ZnMg2O3 (space group No. 164), lithium substituting for zinc (LiZn); DD-RSH-CAM (remark: further charges may be stable); (+/-) level relative to the valence band maximum: 1.24 eV; (+/-) level's depth below the conduction band minimum: 5.47 eV